Calculated properties

Sc₂Pd₈P (space group Immm) / r²SCAN / N(E_F): 0.35 per eV per atom